According to PBEsol (partly with r²SCAN force constants) + T-matrix and Boltzmann transport, substitutional Cd on the Si site (Cd_Si) in beta-Si3N4 in P63/m (charge state -2, free-carrier scattering neglected, defect concentration 1 × 10²⁰ cm⁻³, directionally averaged) (remark: the same calculation in r2SCAN missed its lab check on dopants that give free carriers; the defect's scattering is probably a little low; this method makes the pure crystal's conductivity far too high) has an added thermal resistivity at 300 K of 16 m K/kW.